Formula & System & Theory & Remark & Average bond length in cation layer 1 from the positive polar surface [angstrom] & Average bond length in cation layer 2 from the positive polar surface [angstrom] & Average bond length in cation layer 3 from the positive polar surface [angstrom] & Average bond length in cation layer 4 from the positive polar surface [angstrom] & Average bond length in cation layer 5 from the positive polar surface [angstrom] & Average bond length in cation layer 6 from the positive polar surface [angstrom] \\
\hline
a free-standing (001) film of 6 cation layers cut from polar orthorhombic (Pca21) ZrO2 & polar axis c, with 4 H2O taken up on each face and 1 × (H⁺ taken off on the positive face and H⁺ added on the negative face) per 27 Å² cell & r2SCAN+rVV10 & not checked against measurements & 2.147 & 2.150 & 2.149 & 2.149 & 2.150 & 2.146 \\